Simulation summary

Calculations on Rb4NaH5 (space group R-3m) with hybrid DFT (HSE06) yield a formation energy of -0.15 eV/atom.
With HSE12s, we obtain for TaNbAsP (space group Pmm2) (-2% biaxial strain in the (001) plane) a volume of 16.0 Å³/atom.
With DFT (r2SCAN), we obtain for NaZnBN2 (space group I-4m2) a highest zone-centre vibration of the computed cell of 1735 cm⁻¹.
Calculations on TiSi3C4 (space group Amm2) with WC (remark: doubtful) yield a mean electron effective mass of 0.54 m_e.